the elementary step NH3* → NH2* + H* on (CH3)3CN-covered Mo(110) with 2.9 preadsorbed (CH3)3CN per nm² (A = 1.75 nm²) was studied in RPBE//rev-vdW-DF2 (remark: not checked against measurements), where its surface reaction energy ΔE, each adsorbate in its own cell equals -0.88 eV.
the reaction SiBr3N(CH3)2* → N(CH3)2* + SiBr3* on Si-terminated TiSi(210) (axes b < c < a) was studied in rev-vdW-DF2 (remark: not checked against measurements), where its surface reaction energy ΔE, each adsorbate in its own cell equals -1.23 eV.
Within optB88-vdW//rev-vdW-DF2, the reaction Mo(NH2)I4* → Mo(HI)(NH)I3* on Mo/N-terminated β-Mo2N(001) (remark: this method puts whole depositions too far uphill; the program warned about an electronic state) is found to have a surface reaction energy ΔE, each adsorbate in its own cell of 1.62 eV.
CFO* → CF* + O* on W(110) was studied in rev-vdW-DF2 (remark: not checked against measurements), where its surface reaction energy ΔE, each adsorbate in its own cell equals -1.73 eV.
cyclo[CH2CH2CH2CH2CH2CH2]* ⟶ cyclo[CH2CH2CH2CH2CH2CH]* + H* on Mo5Si3(110) with Si termination was studied in rev-vdW-DF2 (remark: not checked against measurements), where its surface reaction energy ΔE, each adsorbate in its own cell equals -0.17 eV.
The reaction Si-N + H2S → Si-SH + H-N of one molecule with one Si-N bond in amorphous Si44N62H26 (a model of SiN:H at 20 at.% H concentration) (one representative 1.77 Å bond, attacked Si coordinated by 1 H and 3 N, leaving N by 3 Si at 106° and 126° to that bond) was studied in r²SCAN+rVV10 (remark: this method missed its lab check on reaction energies; the glass is a bond-switching model; other bonds change too), where its overall reaction energy from the free gas molecule and guest-free glass to the product (negative if downhill) equals 2.00 eV.
Within optB88-vdW//r²SCAN+rVV10, the reaction Si(nBu)(OH)3 → C4H11O3Si* + H* (by O-H scission; Si(nBu)(OH)3 = butyltrihydroxysilane) on bare Ru(0001) (1.01 nm² cell) (remark: not checked against measurements) is found to have a reaction energy to the adsorbed products relative to the separated reactants (annealed surface) of -2.16 eV.
Within optB88-vdW//rev-vdW-DF2, CH2NH* → CH2N* + H* on Ni(111) (remark: not checked against measurements) is found to have a surface reaction energy ΔE, each adsorbate in its own cell of -0.54 eV.
Within rev-vdW-DF2, the surface dissociation step OSiO* + * → SiO* + O* on Al/Ir-terminated IrAl(110) (remark: not checked against measurements; a pose that displaces a surface atom is lower) is found to have a surface reaction energy ΔE, each adsorbate in its own cell of 0.85 eV.
Within optB88-vdW//rev-vdW-DF2, the reaction AlH2(acac)* → AlH(acac)* + H* on Al-terminated θ-CuAl2(001) (acac: acetylacetonate) (remark: this method puts whole depositions too far uphill; the surface itself rearranges) is found to have a surface reaction energy ΔE, each adsorbate in its own cell of 0.09 eV.
The etch step (*O)(*Si)(*SiH)SiH + H2O2(g) → (*O)(*Si)SiH(OH) + *SiH(OH) (H2O2 breaking the Si-Si dimer bond; O inserted in one of its back bonds) on Si(100)-(2×1) slab fully H-capped at the dimers, one H per dimer atom (cell area 1.18 nm²) was studied in RPBE//r²SCAN+rVV10 (remark: not checked against measurements), where its energy of the product relative to the separated reactants equals -4.72 eV.
Within r²SCAN+rVV10, the etch step *IrF4 + *F → IrF5(g) (the Ir is an adatom, and takes F from the terrace) on Ir(111) with its terrace covered by 8.8 F per nm² (cell area 1.02 nm²) (remark: not checked against measurements; its electronic state is in doubt; the initial surface has a lower form) is found to have a reaction energy with the products still adsorbed of 0.38 eV.
Within rev-vdW-DF2//r²SCAN+rVV10, the reaction O-H* + HfI4 → O-HfI3* + HI at a full inhibitor layer of bis(dimethylamino)dimethylsilane (bound by SiMe2(NMe2)2 + H* → SiC4H12N* + C2H7N; 2.1 per nm²), less one molecule per cell, on a-SiO2 with an OH site density of 4.1 sites/nm² (supercell area of 1.45 nm²) (remark: not checked against measurements; one patch of a glass that a learned potential made; the reference layer relaxed to a lower form; the separated products may be too high; the slab has a lower form) is found to have a net reaction energy with reactants and products at infinite separation of -0.17 eV.
Within optB88-vdW//rev-vdW-DF2, SiCl2_ad → SiCl_ad + Cl_ad on IrSi (011) (Si-terminated, axes b < a < c) (remark: not checked against measurements) is found to have a surface reaction energy ΔE, each adsorbate in its own cell of 0.01 eV.
The reaction [C2F3O2]* + Ru(tmm)(CO)3 → [C2F3O2]Ru(tmm)(CO)2* + CO (Ru(tmm)(CO)3 = tricarbonyl(trimethylenemethane)ruthenium) at a full inhibitor layer of CF3COOH (bound by CF3COOH + NH2* → C2O2F3* + NH3; 3.4 per nm²), less one molecule per cell, on non-crystalline Si3N4 with 4.3 surface NH2 and 4.3 surface NH per square nanometer (supercell area of 1.16 nm²) was studied in r²SCAN+rVV10 (remark: not checked against measurements; its edge-sharing tetrahedra may be unusually reactive; one patch of a glass that a learned potential made; the separated products may be too high; the slab has a lower form), where its net reaction energy with reactants and products at infinite separation equals 1.01 eV.
Within rev-vdW-DF2, Rh(CH2CHCHCH2)* → Rh* + CH2CHCHCH2* on the Rh(111) surface (remark: this method puts whole depositions too far uphill) is found to have a surface reaction energy ΔE, each adsorbate in its own cell of 0.13 eV.
Within r²SCAN+rVV10//rev-vdW-DF2, the surface reaction NO(ads) → N(ads) + O(ads) on Si-terminated t-MoSi2(112), t = tetragonal (remark: not checked against measurements; the surface itself rearranges) is found to have a surface reaction energy ΔE, each adsorbate in its own cell of -2.84 eV.
The reaction Si (adatom) + In (top layer) → Si (top layer) + In (adatom) (an adatom's exchange into the top layer) on clean InP(110) surface (surface supercell of 1.47 nm²) was studied in HSE06-D3(BJ)//r²SCAN+rVV10 (remark: not checked against measurements), where its energy of reaction equals -1.22 eV.
CH3C(CH3)N(ads) → CH3C(CH2)N(ads) + H(ads) on Si-terminated TaSi2(10-12) was studied in rev-vdW-DF2 (remark: not checked against measurements; the surface itself rearranges), where its surface reaction energy ΔE, each adsorbate in its own cell equals -0.09 eV.
the surface dissociation step CH2OH* + * → CHOH* + H* on N/Ti-terminated TiN(100) was studied in RPBE//rev-vdW-DF2 (remark: not checked against measurements), where its surface reaction energy ΔE, each adsorbate in its own cell equals 1.30 eV.
Within rev-vdW-DF2, the fragmentation of adsorbed SiF2N(CH3)2 into N(CH3)2 and SiF2 adspecies on Si-terminated CoSi2(111) (remark: not checked against measurements) is found to have a surface reaction energy ΔE, each adsorbate in its own cell of 0.58 eV.
Within optB88-vdW//rev-vdW-DF2, C-H bond scission in adsorbed CH to give C* + H* on Al/Ni-terminated NiAl(110) (remark: not checked against measurements) is found to have a surface reaction energy ΔE, each adsorbate in its own cell of 0.32 eV.
Within optB88-vdW//rev-vdW-DF2, the reaction Ni(CH2CHCH2)(Cp)* → Ni(CH2CHCH)(Cp)* + H* on Si-terminated NiSi2(111) (remark: this method puts whole depositions too far uphill) is found to have a surface reaction energy ΔE, each adsorbate in its own cell of -0.44 eV.
Within ωB97M-V//r²SCAN+rVV10, the reaction O-H* + Hf(MeCp)2Me(OMe) → O-Hf(MeCp)2(OMe)* + CH4 (Hf(MeCp)2Me(OMe) = methoxo(methyl)bis(methylcyclopentadienyl)hafnium) at a full inhibitor layer of (dimethylamino)trimethylsilane (bound by SiMe3(NMe2) + H* → SiC3H9* + C2H7N; 2.5 per nm²), less one molecule per cell, on amorphous HfO2 with 6.7 OH per nm² (1.19 nm² cell) (remark: not checked against measurements; a spectator ligand has slipped on or left its metal; one patch of a glass that a learned potential made; the separated products may be too high) is found to have a net reaction energy with reactants and products at infinite separation of -1.13 eV.
The reaction Si-F + HCl → Si-Cl + HF of one molecule with one Si-F bond in fluorosilicate glass (SiOF) with 7% F (modelled as Si36F8O68) (at one 1.58 Å bond picked for a low transition state, with the attacked Si bonded to F at 1.58, O at 1.61, O at 1.61 and O at 1.61 Å, and the leaving F to 1 Si) was studied in r²SCAN+rVV10 (remark: this method missed its lab check on reaction energies; the glass is a bond-switching model), where its reaction energy E_rxn (w.r.t. the isolated molecule and bare glass, by-product outgassed, negative if downhill) equals 0.47 eV.
The reaction HfCl4 → HfCl3* + Cl* at a full inhibitor layer of (dimethylamino)trimethylsilane (bound by SiMe3(NMe2) → SiC5H14N* + ½ H2; 1.8 per nm²) on bare Pt(111) (1.67 nm² cell) was studied in rev-vdW-DF2//r²SCAN+rVV10 (remark: not checked against measurements; the inhibitors move aside, over an unknown barrier), where its energy of the adsorbed products relative to the separated reactants equals -0.82 eV.
The reaction SiH2(g) → SiH2* (addition to dangling bonds; the Si atom bridges the two sites) at the two atoms of one dimer (bare Ge and bare Ge) on otherwise H-covered Ge(001)-2×1 (2.56 nm² cell) was studied in HSE06-D3(BJ)//r²SCAN+rVV10 with a ωB97M-V cluster correction (remark: not checked against measurements; a structure isn't fully relaxed), where its E(product) − E(separated reactants) equals -2.98 eV.
Within RPBE//rev-vdW-DF2, the elementary step Al(N(CH3)2)3* + Ti(CH3)Cl3* → Al(N(CH3)2)3Cl* + Ti(CH3)Cl2* on γ-TiAl(110) with Al termination (remark: this method puts whole depositions too far uphill; may include the slab's own magnetism) is found to have a surface reaction energy ΔE, each adsorbate in its own cell of 0.38 eV.
the reaction SiH2SiH2* → 2 SiH2* on Si-terminated C54-TiSi2(111) was studied in optB88-vdW//rev-vdW-DF2 (remark: not checked against measurements), where its surface reaction energy ΔE, each adsorbate in its own cell equals -0.07 eV.
The reaction SnH2* → Sn* + H2(g) (elimination from an adsorbed fragment; the group's H leaves with one of its own H atoms) bridging neighbouring atoms of two dimers in one row (Ge and Ge) on Ge monolayer on Si(001)-(2×1), bare except at the reaction site (surface supercell of 2.36 nm²) was studied in rev-vdW-DF2//r²SCAN+rVV10 (remark: not checked against measurements; the initial surface has a lower form; the surface rearranged as it relaxed), where its ΔE to the non-interacting products (reaction energy) equals -0.43 eV and its ΔE_r to the adsorbed product state, prior to desorption equals -0.51 eV.
Within rev-vdW-DF2, the SiCl3* → SiCl2* + Cl* step on the Si-terminated RhSi(011) slab (MnP prototype, axes b < a < c) (remark: not checked against measurements) is found to have a surface reaction energy ΔE, each adsorbate in its own cell of -0.65 eV.
Within RPBE//rev-vdW-DF2, SiBr2Cl(ads) → SiBrCl(ads) + Br(ads) on Si-terminated NbSi2(10-12) (remark: not checked against measurements) is found to have a surface reaction energy ΔE, each adsorbate in its own cell of -0.34 eV.